Calculated properties

Crystal & System & Method & Local moment on the solute [μB] & Change in the total moment from the defect [μB] \\
\hline
alpha-Co & Si_Co & GGA-PBEsol & -0.1 & -3.5 \\